formula & space group & case & theory & average volume per atom [A^3/atom] \\
\hline
CuYOS & P4/nmm & 5 GPa & PET-OMat-S (machine-learned potential) & 14.5 \\